At the PBEsol level, ordered Mg₀.₂₅Cd₀.₇₅Te (Pmm2) (strained +3.6% in shear between [001] and [010]) shows a strain energy of 2.551 meV/atom and a shear stress σ_s of 0.669 GPa.

At the r²SCAN+SOC level, Fr₂AsCl₅ (I4mm) ((001)-plane biaxial strain: +1.5%) shows a computed smallest direct gap of 3.700 eV.

According to r2SCAN, ordered Mg₀.₅Cd₀.₅O (R3m) ((0001)-plane biaxial strain: +1.2%) has a V/N of 14.2 Å^3/atom.

At the vdW-DF-cx level, ZrGeO₄ (C222₁) (remark: doubtful: it includes the strain energy of another functional's geometry) shows an enthalpy of formation of -2.37 eV/atom.

At the PBEsol level, In3Al2AsSb4 (R3m) (-1% biaxial strain in the (10-10) plane) shows a V/N of 30.7 Å^3/atom.

At the r2SCAN level, HfZrW₂Ge₂ (I4mm) shows a V/N of 17.6 Å^3/atom.

At the PBEsol level, Cs₂MgCdBr₆ (Fm3̄m) shows a bulk elastic modulus of 29 GPa.

At the LDA level, LiSr₂O₆I (R3̄) shows a reciprocal of the direction-averaged inverse hole effective mass of 1.832 mₑ.